Computed values

Task: estimate the DFT-HSE06 result for Sr<sub>2</sub>AgB<sub>2</sub>O<sub>6</sub> (C2/m, No. 12).
Answer: calculated minimum direct band gap 2.09 eV

Q: What does DFT-HSE06 give for Nb2S5 (P321)?
A: The calculated minimum direct band gap is 1.84 eV.

Task: estimate the DFT-HSE06 result for ordered ThMg<sub>0.5</sub>Zn<sub>0.5</sub>AsN (P-4m2, No. 115).
Answer: calculated minimum direct band gap 1.58 eV and calculated energy gap including spin-orbit interaction 1.39 eV

Q: What does r2SCAN+rVV10 give for VRb<sub>2</sub>CsSe<sub>3</sub>S (Cmc2<sub>1</sub>, No. 36)?
A: The calculated minimum direct band gap is 1.65 eV.

Task: estimate the HSEsol result for BeCN2 (Pna21).
Answer: calculated minimum direct band gap 7.08 eV, crystal density 3.40 g/cm³ and energy above the convex hull of competing phases 60 meV atom⁻¹

Q: What does DFT-HSE06 give for Gd<sub>2</sub>LiSiB<sub>3</sub>O<sub>10</sub> (Pc, No. 7)?
A: The calculated minimum direct band gap is 6.92 eV.

Task: estimate the DFT-HSE06 result for HfTe4 (Cccm).
Answer: calculated minimum direct band gap 0.50 eV and calculated energy gap including spin-orbit interaction 0.23 eV

Task: estimate the DFT-HSE06 result for BaZrSe<sub>3</sub> (barium zirconium selenide) (Pnma, No. 62).
Answer: calculated minimum direct band gap 0.97 eV and calculated energy gap including spin-orbit interaction 0.90 eV

Q: What does DFT-HSE06 give for Pr<sub>3</sub>AsO<sub>6</sub> (Cmc2<sub>1</sub>, No. 36) (remark: 4f levels left out)?
A: The calculated minimum direct band gap is 4.28 eV and the calculated energy gap including spin-orbit interaction is 4.20 eV.

Q: What does DFT-HSE06 give for AlZnLa<sub>3</sub>SeS<sub>6</sub> (P2<sub>1</sub>, No. 4)?
A: The calculated minimum direct band gap is 3.33 eV and the calculated energy gap including spin-orbit interaction is 3.06 eV.

Q: What does DFT-HSE06 give for ordered Sr<sub>0.75</sub>Ca<sub>0.25</sub>O (Pm-3m, No. 221)?
A: The calculated minimum direct band gap is 4.86 eV and the calculated energy gap including spin-orbit interaction is 4.83 eV.

Q: What does HSEsol give for ZnGeO<sub>3</sub> (zinc metagermanate) (C2/c, No. 15)?
A: The calculated minimum direct band gap is 4.09 eV, the crystal density is 5.65 g/cm³ and the energy above the convex hull of competing phases is 55 meV atom⁻¹.

Task: estimate the DFT-r2SCAN result for CuRbCsAs (Pmn2<sub>1</sub>, No. 31).
Answer: calculated minimum direct band gap 0.63 eV

Q: What does DFT-HSE06 give for Ga2Ge2O7 (P2/m)?
A: The calculated minimum direct band gap is 3.86 eV.

Q: What does DFT-HSE06 give for Mg<sub>3</sub>(PO<sub>4</sub>)<sub>2</sub> (magnesium phosphate) (P2<sub>1</sub>/c, No. 14)?
A: The calculated minimum direct band gap is 6.61 eV.

Q: What does DFT-HSE06 give for SnNaP (P3m1, No. 156)?
A: The calculated minimum direct band gap is 1.92 eV.

Q: What does DFT-HSE06 give for KNaGa2Te4 (C2/c)?
A: The calculated minimum direct band gap is 1.89 eV and the calculated energy gap including spin-orbit interaction is 1.67 eV.

Task: estimate the DFT-HSE06 result for TaAlRbO<sub>3</sub>F<sub>3</sub> (Ima2, No. 46).
Answer: calculated minimum direct band gap 6.54 eV

Q: What does DFT-HSE06 give for Mg<sub>4</sub>GeS<sub>2</sub> (Fd-3m, No. 227)?
A: The calculated minimum direct band gap is 1.63 eV and the calculated energy gap including spin-orbit interaction is 1.58 eV.

Task: estimate the DFT-HSE06 result for CH<sub>3</sub>NH<sub>3</sub>TlGe<sub>2</sub>Cl<sub>6</sub> (P1, No. 1).
Answer: calculated minimum direct band gap 3.04 eV

Task: estimate the r2SCAN+rVV10 result for Ac3AuSiSe7 (P63).
Answer: calculated minimum direct band gap 2.22 eV

Task: estimate the DFT-PBEsol result for AlSF (P4<sub>2</sub>/mmc, No. 131).
Answer: calculated minimum direct band gap 3.22 eV

Task: estimate the DFT-HSE06 result for LuP2O2N3 (P21/c).
Answer: calculated minimum direct band gap 5.24 eV

Q: What does DFT-HSE06 give for cubic pyrochlore scandium pyrogermanate?
A: The calculated minimum direct band gap is 5.71 eV.